Relaxed structures from a DFT study of In on Al's site near the interface of amorphous Al2O3 on amorphous InGa3Zn2O8

They can include metastable forms and reference structures, such as a clean host or a free molecule. Learned potentials proposed many of the starting structures, and made any amorphous part.

A periodic cell (Al103Ga60In21O316Zn40), relaxed in HSE06:
540
Lattice="11 11 0 -11 11 0 0 0 25.3497" pbc="T T T"
Ga -2.64 3.923 0.216
O -3.162 9.338 0.234
O 7.851 9.389 0.246
O 0.273 9.9 0.301
O 0.261 20.897 0.28
In 2.503 3.89 0.43
In 2.522 14.88 0.448
Ga -2.679 14.968 0.353
Zn -3.567 11.252 0.622
O -5.411 7.181 0.715
O 5.575 7.199 0.72
Zn 7.517 11.326 0.695
Zn -7.441 11.678 0.676
Zn 3.602 11.661 0.668
Ga -1.432 9.084 0.937
Ga -1.431 20.091 0.944
Ga 3.431 7.337 0.978
Ga -5.489 16.238 0.978
Ga 5.527 16.228 0.953
Ga 3.438 18.331 0.991
O -2.062 5.479 1.143
O 3.663 5.462 1.126
O 3.671 16.461 1.144
In -0.037 6.185 1.225
O 1.501 7.71 1.171
O -5.226 14.158 1.211
O 5.778 14.188 1.201
O -2.027 16.507 1.192
In -0.001 17.196 1.249
O 1.513 18.721 1.186
O -2.028 2.85 1.598
O 0.329 0.986 1.737
Zn -0.082 2.873 1.659
O -7.726 10.112 1.747
O 3.268 10.111 1.749
O -8.051 13.292 1.685
O 2.99 13.275 1.688
O -2.036 13.863 1.675
Zn -0.086 13.869 1.731
O 0.34 11.987 1.786
Zn -9.573 9.707 1.889
Zn 1.429 9.661 1.908
O -2.027 10.517 2.152
O 8.972 10.546 2.159
O -4.731 11.331 2.192
O 6.269 11.357 2.194
O 0.742 4.475 2.337
O -1.132 7.783 2.327
O 0.771 15.481 2.338
O -1.124 18.807 2.343
Ga -4.957 13.072 2.624
Ga 6.031 13.1 2.619
O -5.019 5.511 2.789
Zn -2.706 6.403 2.764
O -7.073 7.817 2.763
O 3.913 7.811 2.758
O -5.024 16.51 2.797
Zn -2.678 17.426 2.817
O -3.758 7.99 3.107
O 7.235 8.003 3.088
Ga 10.283 11.386 3.144
Ga -0.733 11.358 3.16
Zn -2.325 3.666 3.276
Ga -5.393 7.285 3.332
Ga 5.601 7.292 3.316
Zn -2.333 14.652 3.368
Ga -7.151 9.871 3.458
Ga 3.84 9.871 3.459
In -3.714 9.998 3.465
In 7.28 10.011 3.47
Ga -8.174 13.014 3.469
Ga 2.823 13.004 3.469
O 0.366 9.819 3.607
O 0.376 20.848 3.602
O 0.942 6.722 3.895
O 7.273 13.442 3.941
O -6.35 13.534 3.866
O 4.647 13.542 3.868
Zn -6.226 15.566 3.924
Zn 4.769 15.576 3.913
O 0.946 17.732 3.889
Ga -0.304 8.063 3.967
O -3.745 13.414 3.977
Ga -0.282 19.092 3.971
Ga 1.255 4.815 4.078
O -8.128 11.352 4.143
Ga 1.268 15.822 4.083
O 2.865 11.347 4.154
O -1 1.836 4.291
O -2.312 5.233 4.303
Zn 2.795 7.13 4.299
O -1.009 12.826 4.302
O -2.326 16.242 4.348
Zn 2.8 18.139 4.306
O -5.582 9.747 4.392
O 5.413 9.747 4.383
O 1.756 2.953 4.58
O 1.757 13.956 4.577
O 3.098 5.205 4.671
O 3.099 16.212 4.673
O -8.046 8.916 5.026
O 2.951 8.908 5.022
O -2.378 10.656 4.955
O 8.614 10.671 4.956
O 5.136 7.215 5.144
Zn -9.397 10.342 5.128
Zn 1.592 10.324 5.124
O -5.869 7.211 5.158
Ga -2.7 12.492 5.244
Ga 8.298 12.515 5.213
O -0.98 8.007 5.641
Ga -5.511 13.441 5.567
Ga 5.476 13.455 5.567
O -5.099 15.25 5.634
O 5.901 15.26 5.625
O -0.97 19.023 5.641
O 0.521 4.694 5.823
O 0.518 15.698 5.819
Zn -0.305 2.907 5.875
Zn -0.31 13.911 5.88
Ga -6.389 8.846 5.971
Ga 4.609 8.842 5.963
O -4.358 12.142 6.149
O 6.637 12.156 6.119
In -3.197 4.976 6.203
In -3.21 15.979 6.256
Zn 4.797 5.859 6.409
Zn 4.799 16.856 6.428
O -2.255 2.854 6.499
In 2.439 3.856 6.518
O -2.25 13.844 6.515
In 2.432 14.861 6.522
Zn -0.255 6.328 6.595
Zn -0.257 17.336 6.592
In -1.897 9.555 6.713
In 9.115 9.576 6.709
O 0.573 10.293 6.707
O -6.952 13.438 6.74
O 4.042 13.445 6.739
O 0.581 21.299 6.708
O -6.464 10.432 6.997
O 4.538 10.433 6.982
O -3.914 9.159 7.241
O 7.097 9.176 7.236
Ga -4.696 10.802 7.412
Ga 6.303 10.814 7.38
O 0.959 2.474 7.455
O -1.821 5.716 7.468
O 1.321 7.063 7.486
O 0.954 13.475 7.454
O -1.806 16.72 7.49
O 1.32 18.07 7.484
O -4.697 17.022 7.647
O 3.626 5.086 7.733
O -4.695 5.998 7.665
O 3.61 16.087 7.739
O -6.784 8.039 7.786
O 4.222 8.043 7.775
Ga 0.851 8.753 7.791
Zn -9.507 11.601 7.788
Zn 1.491 11.601 7.769
Ga 0.856 19.76 7.794
O -2.152 11.246 8.099
O 8.867 11.263 8.089
Ga 4.439 12.919 8.447
O -0.891 8.844 8.478
Ga -6.559 12.92 8.451
In -2.962 13.207 8.499
In 8.041 13.215 8.481
O -0.887 19.857 8.482
Zn 2.88 6.704 8.691
Ga -7.141 9.776 8.669
Ga 3.862 9.778 8.657
O -4.881 12.163 8.717
O 6.123 12.167 8.696
Zn 2.866 17.694 8.704
In -4.831 7.812 8.785
In 6.179 7.827 8.777
O -8.963 9.525 8.927
O 2.041 9.516 8.915
O -7.85 11.736 8.895
O 3.149 11.728 8.872
Ga -5.556 15.833 8.934
O -3.877 14.995 9.025
Ga 5.454 15.825 8.96
O -3.875 3.982 9.089
Ga 0.376 2.749 9.227
Zn -2.222 5.128 9.241
Ga 0.37 13.741 9.226
Zn -2.208 16.12 9.257
O -1.349 3.215 9.523
O -1.35 14.216 9.544
O -5.517 9.7 9.625
O 5.48 9.703 9.62
O 0.266 0.881 9.708
O 0.257 11.874 9.703
O -6.506 14.302 9.652
O 4.484 14.296 9.65
O 1.62 3.966 9.836
Ga -1.407 10.946 9.803
Ga 9.604 10.945 9.791
O 1.603 14.958 9.849
Ga -1.508 7.915 9.928
Ga -1.501 18.914 9.927
O -6.136 6.29 9.973
O 4.865 6.297 9.957
O -3.223 7.309 9.976
O -3.218 18.319 9.971
O -0.929 6.243 10.356
Zn 1.935 11.044 10.357
Zn -9.06 11.065 10.385
O -0.935 17.243 10.384
O 2.126 6.927 10.632
Zn -4.703 11.244 10.575
Zn 6.295 11.244 10.562
O -2.779 12.02 10.572
O 8.222 12.009 10.568
O 2.115 17.91 10.64
Ga 3.09 3.36 10.83
Ga 3.078 14.347 10.829
O -1.21 9.479 10.995
O -1.206 20.484 10.992
In 0.749 5.429 11.162
In 0.732 16.402 11.201
O 3 9.802 11.335
O -8.013 9.806 11.354
O 2.447 12.743 11.503
O -8.549 12.774 11.536
In -1.853 2.597 11.659
Zn -3.164 6.316 11.749
In -1.832 13.6 11.69
Zn -3.158 17.316 11.742
Ga 4.441 6.371 11.755
Ga 4.436 17.361 11.772
Ga 2.208 8.293 11.905
Ga 2.208 19.28 11.902
O -0.018 3.56 11.983
O 3.571 4.673 12.045
O 3.561 15.66 12.043
O -2.778 4.462 12.147
O -5.668 12.021 12.075
O 5.326 12.036 12.058
O -0.005 14.547 12.059
O -2.812 15.451 12.123
O -4.924 6.911 12.415
O 6.08 6.928 12.396
Zn 3.687 11.159 12.528
Zn -7.293 11.139 12.55
O -0.674 1.126 12.836
Ga 1.112 1.568 12.841
O -0.698 12.062 12.816
Ga 1.079 12.53 12.787
Ga -1.135 20.103 12.844
Ga -1.138 9.104 12.852
O 3.502 7.467 12.977
O -2.499 7.851 12.964
O 0.638 8.326 12.993
O 3.499 18.464 12.989
O -2.492 18.848 12.961
O 0.639 19.332 12.988
O 0.638 5.654 13.278
O 0.667 16.654 13.297
Ga -4.799 12.856 13.421
Ga 6.198 12.879 13.396
Ga -4.257 8.241 13.545
Ga 6.748 8.262 13.519
O -8.99 11.094 13.536
O 1.978 11.051 13.503
O -2.958 13.098 13.607
O 8.043 13.122 13.609
Al 0.076 4.066 13.698
O -4.992 14.665 13.687
O 6.006 14.685 13.666
Al -3.16 4.093 13.831
Zn 4.137 4.153 13.782
O -4.436 10.033 13.79
O 6.585 10.056 13.76
Al -3.16 15.088 13.816
Al 0.168 15.061 13.827
Zn 4.126 15.135 13.775
O 1.391 13.79 14.024
O 1.321 2.881 14.076
Al 0.723 7.06 14.276
Al 0.732 18.073 14.275
O -1.266 10.024 14.44
O 9.731 10.052 14.412
O -1.436 4.04 14.597
Ga -1.544 11.944 14.578
Ga 9.468 11.967 14.578
O -1.451 14.999 14.559
O -3.479 5.606 14.79
Al -7.237 7.503 14.837
Al 3.76 7.503 14.812
O -3.478 16.613 14.773
O 4.237 5.722 15.025
O 4.219 16.704 15.02
O -5.207 7.605 15.095
O 5.79 7.636 15.069
O -7.586 9.308 15.1
O 3.391 9.296 15.084
Al 2.033 10.472 15.139
O -5.462 12.363 15.129
O 5.537 12.379 15.102
Al -8.929 10.501 15.169
O 2.116 6.793 15.262
O -0.645 7.286 15.325
Al -4.509 10.837 15.328
Al 6.505 10.868 15.293
O 2.112 17.81 15.279
O -0.638 18.319 15.316
O 3.336 3.453 15.517
O 3.324 14.433 15.509
Al -5.102 5.785 15.617
Al -5.089 16.818 15.614
Al -2.204 6.497 15.731
Al -2.205 17.534 15.694
Al 1.524 13.51 15.801
O 0.846 15.293 15.842
O -0.426 1.924 15.885
Al 1.485 2.542 15.852
Al 2.587 5.145 15.899
Al -1.011 8.997 15.942
O -2.913 11.377 15.901
O 8.095 11.393 15.899
O -0.409 12.903 15.872
Al 2.552 16.129 15.854
Al -1.012 20.035 15.918
O 0.719 9.648 16.038
O -8.663 12 16.043
O 2.342 11.951 16.035
O -2.697 19.259 16.034
O 0.714 20.696 16.014
O 0.89 4.301 16.113
O -2.693 8.22 16.089
Al -6.158 13.716 16.174
Al 4.831 13.704 16.164
Al -1.098 14.578 16.342
Al -1.111 3.588 16.395
O -5.223 9.784 16.52
O 5.763 9.837 16.48
O 5.867 15.125 16.473
O -5.115 15.151 16.473
Al -4.36 8.204 16.735
Al 6.636 8.264 16.685
Al 4.11 9.369 16.719
Al -6.887 9.347 16.756
O -2.826 2.89 16.939
O -1.942 5.194 16.928
O -2.803 13.871 16.926
O -1.902 16.206 16.86
O -6.909 7.63 17
O 4.126 7.663 17.019
O -4.217 17.427 17.131
O -4.246 6.365 17.16
Al -3.56 15.433 17.286
Al -3.609 4.433 17.351
Al -2.954 12.21 17.47
Al 8.062 12.234 17.464
O 2.713 5.333 17.639
O -8.055 10.23 17.602
O 2.968 10.205 17.641
O 2.645 16.284 17.601
O -6.576 12.954 17.665
O 4.394 12.954 17.655
O 1.639 13.574 17.747
Al 1.201 20.667 17.744
O 1.635 2.556 17.812
Al 1.219 9.623 17.77
Al 2.771 12.032 17.905
Al -8.223 12.057 17.914
O -0.717 9.126 18.106
Al 2.915 17.965 18.127
O -0.724 20.163 18.062
O -0.603 3.48 18.22
Al 1.255 4.37 18.244
Al 2.982 6.997 18.181
O -0.559 14.507 18.173
O 1.489 18.997 18.185
O 1.51 7.969 18.259
O -4.363 11.561 18.319
O 6.63 11.654 18.319
O 6.97 8.625 18.393
Al 1.271 15.329 18.353
O -4.072 8.507 18.462
O -1.541 11.823 18.458
O 9.449 11.838 18.486
Al 0.016 12.809 18.484
Al 0.021 1.825 18.564
O 0.199 5.762 18.571
O -10.024 11.221 18.597
O 0.995 11.22 18.559
O 0.252 16.776 18.58
Al -3.668 6.812 18.931
Al -1.418 16.117 18.882
Al -3.617 17.926 18.853
Al -0.142 18.495 18.878
Al -1.443 5.076 18.954
Al -0.165 7.457 18.952
O -3.296 15.824 18.972
O -1.876 17.931 18.988
O -3.401 4.791 19.075
O -1.925 6.876 19.086
Al -5.752 12.47 19.197
Al 5.223 12.579 19.205
Al -1.461 10.262 19.34
Al 9.541 10.264 19.332
Al -4.556 9.993 19.398
Al 6.474 10.107 19.359
O -6.25 9.292 19.579
O -7.519 11.937 19.645
O 4.828 9.389 19.651
O 3.49 11.959 19.661
O 3.6 6.788 19.807
O 3.482 17.773 19.765
O 1.913 4.287 20.045
O -5.002 6.415 20.044
O 6.156 6.646 20.073
O 6.031 13.938 20.127
O 1.911 15.212 20.094
O -2.955 10.092 20.215
O 8.045 10.065 20.223
O 0.535 12.896 20.2
O -4.849 13.675 20.167
O 0.556 1.897 20.277
Al -9.931 11.151 20.483
Al 1.06 11.166 20.456
Al 6.202 15.707 20.521
Al -6.047 7.803 20.593
O -8.793 9.761 20.603
O 2.188 9.773 20.591
Al -7.096 10.483 20.645
O -5.282 11.322 20.596
O 5.817 11.498 20.613
In -4.753 15.665 20.575
O -1.107 15.845 20.631
O 0.257 18.625 20.617
O -1.14 4.724 20.681
O 0.25 7.537 20.673
Al 4.998 7.896 20.668
Al 3.865 10.501 20.671
Al 2.957 5.518 20.83
O -0.481 10.344 20.771
Al 2.966 16.472 20.809
O -0.487 21.333 20.765
Al 1.383 3.067 21.229
Al 1.283 14.014 21.268
O 4.407 15.61 21.392
Al 0.038 17.03 21.429
O 4.285 4.564 21.482
Al 0.102 5.865 21.527
Al 1.785 8.194 21.545
O -4.67 8.563 21.514
Al 6.642 12.853 21.482
Al 1.817 19.188 21.516
Al -4.299 12.621 21.598
O 6.262 8.697 21.711
O 1.845 6.307 21.932
O -7.347 8.131 21.876
O 3.654 8.236 21.894
Al -3.354 9.596 21.88
Al 7.684 9.601 21.899
O 1.779 17.216 21.882
O -3.752 4.893 22.021
O -2.613 13.361 22.02
O 8.318 13.371 21.976
Al -2.06 4.241 22.14
Al -1.847 15.206 22.155
O -3.514 15.929 22.229
O -9.946 11.367 22.286
O 1.075 11.452 22.251
O -8.284 13.408 22.268
O 2.687 13.521 22.306
O 0.504 4.017 22.392
O 0.158 14.703 22.418
O -7.045 10.903 22.486
O 3.989 10.986 22.47
Al -0.32 10.243 22.598
Al -0.311 21.167 22.582
O -1.855 9.125 22.742
O -3.969 11.09 22.749
Al -6.839 14.322 22.703
Al 4.181 14.414 22.674
O -1.828 20.042 22.711
O -1.163 6.077 22.754
O 5.678 13.482 22.838
O -1.058 17.029 22.826
O 7.191 11.125 22.856
O -5.305 13.454 22.855
O 0.872 8.884 23.043
Al -8.477 11.785 23.039
Al 2.542 11.853 23.04
O 0.881 19.806 23.032
Al -4.357 5.766 23.442
O -5.936 6.364 23.446
O 5.147 6.429 23.39
Al -1.694 7.519 23.537
Al -6.729 7.879 23.477
Al 4.303 7.926 23.478
Al -5.589 10.773 23.51
Al 5.453 10.809 23.504
Al 8.511 12.376 23.457
Al -4.287 16.796 23.533
Al -2.201 12.797 23.647
Al -1.664 18.479 23.579
O -1.684 3.796 23.931
O 9.999 11.474 23.875
O -0.921 11.582 23.945
O -3.361 7.12 24.02
Al 0.083 3.967 24.059
O -5.557 9.109 24.116
O -1.683 14.619 24.09
Al 0.097 14.928 24.13
O -3.316 18.152 24.116
O 5.425 9.175 24.195
O 4.094 14.49 24.436
O -6.914 14.433 24.458
O 2.95 8.008 24.62
O 2.948 19.011 24.634
O -8.873 11.539 24.7
O 2.154 11.544 24.693
O -4.312 4.589 24.831
Al 1.117 8.408 24.775
Al -5.254 13.542 24.78
Al 5.752 13.604 24.763
Al 1.121 19.393 24.783
O -5.835 11.811 24.919
O 5.178 11.87 24.892
O -3.451 12.902 24.897
O 7.576 12.935 24.863
O -4.297 15.635 24.92
O 0.959 5.144 25.014
O -0.675 7.724 24.983
O 0.977 16.153 24.993
O -0.656 18.71 25.013
O 0.539 2.589 25.064
Al -4.37 8.175 25.053
Al 6.63 8.226 25.093
Al 0.416 0.749 25.217
O 0.623 13.604 25.16
Al 0.469 11.751 25.278
